[r²SCAN+rVV10] IrBiSe (Pbca, no. 61): density = 12.37 g/cm³, energy above competing phases = 15 meV/atom, cohesive energy = 4.60 eV/atom [experiment: IrBiSe (pyrite type, P213): density = 12.82 g/cm³ (298 K, ordered, X-ray density)]
[r²SCAN+D4] HgScIO6 (P-31c): density = 6.62 g/cm³, energy above competing phases = -10 meV/atom